DFT results

Calculations on akimotoite (MgSiO3) (#148) with DFT-HSE06 yield a computed smallest direct gap of 8.25 eV. Measurements on MgSiO3 (enstatite, Pbca) find a band gap of 8.8 eV (300 K, normal-incidence specular reflectance).